r2SCAN on HSE06 geometries run on MgO, Mg-site B paired with the O vacancy, charge 0, spin 1/2, about Cs symmetry, nucleus: Mg with 5 O at 2.04 to 2.11 Å, 3.9 Å from the atom with the most spin (remark: the isotropic part lacks core polarization) finished: ²⁵Mg isotropic hyperfine coupling constant = -27.0 MHz, ²⁵Mg axial hyperfine parameter b (A∥ = a + 2b) = -1.88 MHz